Simulation summary

Formula & System & Method & Remark & Result \\
\hline
the gas-phase dissociative ionization e⁻ + n-C3F7OCF=CF2 → n-C3F7 + CF2CFO⁺ + 2 e⁻ & parent molecule: perfluoro(propyl vinyl ether) & B2GP-PLYP-D3(BJ)//ωB97X-D3(BJ) & this method's mean absolute error is over its lab check's limit & thermochemical threshold Eth(0 K) 11.59 eV \\
amorphous SiO₂ surface with an OH density of 4.1 nm⁻² & butylsilane adsorbed, A = 1.45 nm² per cell & optB88-vdW//r2SCAN+rVV10 & not checked against measurements; one patch of a glass that a learned potential made; the slab has a lower form & molecular ΔE_ads (negative for binding) -0.94 eV \\